Computed values

According to r2SCAN meta-GGA, the LaPd$_5$ (10$\bar{1}$2) surface (P6/mmm) has a vacuum work function of 4.12 eV.
According to Meep, on r2SCAN, NiCoO$_3$ (R$\bar{3}$) has a polarization extinction ratio (PER) of the wire grid at 193 nm of 12.7 dB and a wire grid polarizer transmission (193 nm) of 24 %.
According to r2SCAN meta-GGA, Y$_2$CoRu$_3$ (R$\bar{3}$m) has an E$_f$ of -0.26 eV per atom.
At the isotropic Eliashberg theory in r2SCAN level, Sc$_3$AsS$_2$ (Immm) shows an isotropic Eliashberg T$_c$ of 0.6 K.
At the r2SCAN, with HSE06's ε∞ level, Cd2MnSnO6 (R3) shows a top of the phonon spectrum at Γ with the LO–TO correction applied of 660 cm^-1 and a static birefringence of 0.173.
At the Boltzmann equation in r2SCAN+rVV10 level, Ga$_4$GeSb$_2$Te (I$\bar{4}$2m) shows a proportion of κ$_L$ due to wave-like phonon tunnelling at room temperature (Boltzmann equation, r2SCAN) of 0.82 %, a κ$_{lat}$ anisotropy (most conductive over least conductive direction) at room temperature in r2SCAN with a dispersion correction of 1.14, a lattice thermal conductivity along the least conductive direction at room temperature (dispersion-corrected r2SCAN) of 12.33 W/m-K, an average frequency-normalised phonon broadening at room temperature from r2SCAN including dispersion interactions of 0.8 % and a lattice thermal conductivity (κ$_{xx}$ + κ$_{yy}$ + κ$_{zz}$)/3 at room temperature (r2SCAN, BTE) of 13.46 W/m-K.
According to r2SCAN+rVV10, TaRhGa (P$\bar{6}$2m) has a volumetric mass density of 12.99 g/cc, a ΔE vs. competing phases of 29 meV atom⁻¹, a cohesive energy (E$_{coh}$) of 6.31 eV per atom and a density of states at the Fermi energy of 0.49 per eV per atom.
At the r2SCAN meta-GGA level, YSc$_2$S$_3$ (P$\bar{3}$m1) shows a relative spread of the superconducting gap Δ$_k$ across the Fermi surface in r2SCAN of 53 %, a r2SCAN superconducting coherence length in the clean limit of 83 nm, an intrinsic London penetration depth calculated with r²SCAN of 43 nm, a r2SCAN-calculated λ × mean-squared phonon energy of 291 meV², an α²F-weighted log-average phonon energy from r2SCAN of 15.9 meV and a defect-free depairing current density j$_{dp}$ of 66.3 MA/cm².